Computed values

## tetragonal YZrCu4Si4 in P4/mmm, tetragonal
PBEsol results
a: 3.833 Å
lattice parameter c: 9.948 Å